CaRu2 (space group Cmcm)
functional: r²SCAN
N(E_F): 1.03 per eV per atom

MgHf2Pd2 (space group P4/mbm)
functional: r²SCAN
N(E_F): 0.60 per eV per atom